DFT results

## Sr6SnO8 in No. 225, Sn self-interstitial
r2SCAN with HSE06 band edges results
remark: further charges may be stable
unpaired electrons (charge +4): 0.00
unpaired electrons (charge +3): 1
unpaired electrons (charge +2): 0.00
unpaired electrons (charge 0): 0.00

## polar orthorhombic hafnia in No. 29, missing Hf atom adjacent to substitutional Ti on the Hf site
HSE06 hybrid DFT results
remark: Ti_Hf–v_Hf can rearrange into a lower defect
metastable transition level above valence band (-2/-3): 2.21 eV
metastable transition level below conduction band (-2/-3): 3.87 eV

## Ba3Fe2O6 in I4/mmm, (001) surface, ending in O over Ba
r2SCAN+U results
surface energy: 0.4 J/m²

## LaY2Cu2Al7 in No. 166, (10-11) facet, top layer Y, then Al
r2SCAN meta-GGA results
work function: 3.3 eV